Simulation summary

## hexagonal ZnS, starting prototype: wurtzite
DFT-PBEsol results
energy difference ΔE with respect to the P63mc phase: 1.44 meV atom⁻¹

## SnS$_{2}$ (No. 122)
DFT (LDA) results
remark: doubtful: it includes the strain energy of another functional's geometry
energy difference ΔE with respect to the P63mc phase: 134.2 meV atom⁻¹

## SiC (P-6m2)
WC results
remark: doubtful: it includes the strain energy of another functional's geometry
energy difference ΔE with respect to the P63mc phase: 1268 meV atom⁻¹

## GaN, starting prototype: wurtzite
GFN1-xTB (tight binding) results
energy difference ΔE with respect to the P63mc phase: -209.0 meV atom⁻¹

## MoN (No. 194)
DFT-PBE results
remark: doubtful: it includes the strain energy of another functional's geometry
energy difference ΔE with respect to the P63mc phase: 12.09 meV atom⁻¹